P at the coincidence interface of Mo(001) with TiN(001), one solute atom per 0.79 nm², matched at 8:9 surface cells, rotated by 45°, TiN strained by -0.7% and -0.7% by DFT (r2SCAN) (remark: not checked against measurements; an idealized interface, with no sites tried inside the TiN) -> solute segregation energy to the free Mo fracture surface relative to a substitutional site in bulk Mo (negative if bound) -3.56 eV
bcc Mo Σ13 (510)[001] symmetric tilt grain boundary containing F, one solute atom per 0.76 nm² by DFT (r2SCAN) (remark: not checked against measurements) -> surface segregation energy from a substitutional site in bulk Mo, solute left at its as-cleaved site (negative if bound) -5.65 eV
F segregant at the Ta-terminated Mo(110)/WC-type TaN(0001) coincidence interface, one solute atom per 1.05 nm², matched at 15:14 surface cells, rotated by 0.4°, TaN strained by 1.4% and -0.7% by DFT (r2SCAN) (remark: not checked against measurements; an idealized interface, with no sites tried inside the TaN; the host has moments that may be an artifact) -> solute segregation energy to the free Mo fracture surface relative to a substitutional site in bulk Mo (negative if bound) -5.30 eV
interfacial Al at coincident Mo(110)/3C-SiC(111) (Si-terminated), one solute atom per 0.84 nm², matched at 6:5 surface cells, rotated by 19.5°, SiC strained by 2.3% and 0.2% by DFT (r2SCAN) (remark: not checked against measurements; an idealized interface, with no sites tried inside the SiC) -> solute segregation energy to the free Mo fracture surface relative to a substitutional site in bulk Mo (negative if bound) -0.98 eV